Crystal; Space group; Case; Method; Remark; Result
α-quartz SiO₂; No. 154; Mg_Si–Hf_Si, ground-state structure at each charge state q; DFT-HSE06; "the pair may not be bound; not checked against measurements"; "hydrostatic strain-induced shift in formation energy for charge state q = -2 at ΔV/V = -1.5%, with EF at the valence band maximum 114 meV; hydrostatic strain-induced shift in formation energy for charge state q = -2 at ΔV/V = +1.5%, with EF at the valence band maximum -114 meV; ΔE_form (-2% biaxial strain, (001) plane, q = -2, EF at VBM) 340 meV; ΔE_form (+2% biaxial strain, (001) plane, q = -2, EF at VBM) -368 meV; formation enthalpy change of the defect in charge state -2 with uniaxial loading along [100] to -1% strain, preferred orientation, Fermi energy at the valence-band edge 42 meV; formation enthalpy change of the defect in charge state -2 with uniaxial loading along [100] to +1% strain, preferred orientation, Fermi energy at the valence-band edge -148 meV"
interstitial Fe atom in amorphous hydrogenated silicon carbonitride, a-SiCN:H, containing 39 at.% H; -; mean over the most stable site of each cell; r2SCAN+rVV10 on r2SCAN geometries; "not checked against measurements; the glass is a bond-switching model; charge or spin leaves the guest in some cells; an electronic state is unsure; inside a band"; ε(3+/2+) − Ev -1.24 eV